Calculated properties

rev-vdW-DF2 gives an ordered monolayer of the phosphonic acid C6H2F5O3P (R-PO(OH)2 → RPO3H* + H*, R = pentafluorophenyl, H* on a surface anion) on uncoated Cu2O(111) substrate (2-molecule cell, 3.23 molecules/nm²) (remark: not checked against measurements; a non-stoichiometric surface may be more stable; includes a rearrangement of the surface) a reaction energy per molecule (from the uncoated surface and the gas, negative if favourable) of -2.68 eV and a reaction energy per area (from the uncoated surface and the gas, negative if favourable) of -8.7 eV/nm².